- Ca₂Pd₃Si (R-3m), neutral Ca-on-Pd antisite (Ca_Pd), simulation box of 24 atoms: MS0 DOS near EF (about ±0.4 eV) 0.385 states/eV per atom
- Sc₃Ni₂In₄ (P-6), neutral Ni vacancy (V_Ni) (9-fold site), simulation box of 27 atoms: LDA DOS near EF (about ±0.4 eV) 0.533 states/eV per atom
- Ge3SiC (Cm): GGA-PBEsol DOS near EF (about ±0.4 eV) 0.080 states/eV per atom
- SrCaZn2Si2 (P-3m1), neutral Zn-on-Si antisite, 24-atom cell: r²SCAN+SOC DOS near EF (about ±0.4 eV) 0.295 states/eV per atom